Si₇C₅Ge₂ [#44], neutral silicon self-interstitial (Siᵢ), relative to the pure elements, supercell of 28 atoms / DFT (r2SCAN) / E_f 3.25 eV
ilmenite SnCdO₃, iron substituting for tin (Fe_{Sn}), 1 out of 8 / DFT (r2SCAN) (remark: doubtful) / net spin magnetization integrated over the cell 4 Bohr magnetons / largest local magnetic moment (spin contribution) 3.440 Bohr magnetons
BiCa₂Na₃O₆ [#70], (001) surface, film 10.0 angstroms in thickness / OFR2 / ionization potential (IP) 4.04 eV
Cd4SeTe3 [Amm2] / hybrid DFT (HSE06) / ΔH_f -0.62 eV/atom